ordered ScSBr$_{0.5}$I$_{0.5}$ (space group Pmm2) was studied in r2SCAN+rVV10 (remark: doubtful: it includes the strain energy of another functional's geometry), where its enthalpy of formation equals -2.14 eV per atom.
Within r2SCAN+SOC, Ge at the Sb position in Ga$_{3}$Hf$_{3}$Sb$_{3}$Ti$_{7}$ (space group P$\bar{6}$2m) (on 1 of 6 sublattice sites) is found to have a D(E) averaged from about 0.4 eV below to about 0.4 eV above E$_{F}$ of 0.672 states/eV per atom.
Within HISS+SOC, the (101) surface of AgCa$_{5}$ (space group P4/mmm) (11.0-Å-thick slab) (remark: doubtful: it includes the strain energy of another functional's geometry) is found to have an E$_{surf}$ of 0.60 J/m².
The (010) surface of ordered Mg$_{0.4}$Zn$_{0.6}$S$_{0.2}$Se$_{0.8}$ (space group Cm) (8.1-Å-thick slab) was studied in hybrid DFT (HSE06), where its EA equals 3.29 eV.